Computed values

SevenNet-0 (machine-learned potential) predicts that KIrSe₂ [#164] has a single-crystal elastic constant C44 of 16.08 GPa, a Poisson's ratio (Voigt–Reuss–Hill average) of 0.317, a polycrystalline P-wave velocity of 3.515 km/s, a transverse elastic wave velocity in the polycrystal of 1.820 km/s and a Debye temperature from elastic constants of 209.5 K.
MACE-MPA-0 (machine-learned potential) predicts that ScV₂Ga₄ [#139] has a single-crystal elastic constant C44 of 55.67 GPa, a Poisson's ratio (Voigt–Reuss–Hill average) of 0.273, a polycrystalline P-wave velocity of 5.636 km/s, a transverse elastic wave velocity in the polycrystal of 3.151 km/s and a Debye temperature from elastic constants of 418.5 K.
PET-OMat-S (machine-learned potential) gives MgGeBi2 [P4/mmm] a single-crystal elastic constant C44 of 4.67 GPa, a Poisson's ratio (Voigt–Reuss–Hill average) of 0.428, a polycrystalline P-wave velocity of 2.665 km/s, a transverse elastic wave velocity in the polycrystal of 0.943 km/s and a Debye temperature from elastic constants of 106.7 K.
PET-OMat-S (machine-learned potential) predicts that Zr₄RuPd [#123] has a single-crystal elastic constant C44 of 52.62 GPa, a Poisson's ratio (Voigt–Reuss–Hill average) of 0.329, a polycrystalline P-wave velocity of 4.831 km/s, a transverse elastic wave velocity in the polycrystal of 2.437 km/s and a Debye temperature from elastic constants of 301.4 K.